Simulation summary

Q: What does HSEsol give for the (101̄0) facet of Ca₃In₃Pt₂ (space group P6̄2m) (t_film = 12.7 Å)?
A: The workfunction is 3.0 eV.

Q: What does r2SCAN+rVV10 give for Fe substituting for In (Fe_In) in Cu3Au-type InPt₃ (1-in-8 replacement)?
A: The substitution energy is 0.7 eV.